Simulation summary

Formula & Space group & Case & Functional & Near-Fermi-level density of states (DOS, window half-width ≈ 0.2 eV) [states/eV per atom] \\
\hline
PtNiGe2 & Pmn21 & -0.5% biaxial strain in the (001) plane & r²SCAN+rVV10 & 0.329 \\